1. isolated Ti impurity in ZrO2 at Δμ(O) = −3 eV: VASP (HSE06 single points, Freysoldt) optical trap depth of the first electron 2.18 eV, binding energy E_bind 0.000 eV